Computed values

When a Nb_Y center in YAl3N4 in Cm, no. 8 (chemically ordered alloy) is calculated with DD-RSH-CAM, the distance between Nb and its nearest neighbor N in the +2 charge state is 1.89 Å, the off-center distance of the Nb dopant, charge state +2 is 0.03 Å, the distance between Nb and its nearest neighbor N in the +1 charge state is 1.95 Å, the off-center distance of the Nb dopant, charge state +1 is 0.01 Å, the distance between Nb and its nearest neighbor N in the 0 charge state is 2.02 Å and the off-center distance of the Nb dopant, charge state 0 is 0.14 Å. When Nb on Al's site in Al7BN8 in Cm (an ordered alloy, on the 4b site with 4 N neighbours at a mean 1.90 Å) is calculated with DD-RSH-CAM, the distance between Nb and its nearest neighbor N in the -4 charge state is 2.11 Å and the off-center distance of the Nb dopant, charge state -4 is 0.34 Å.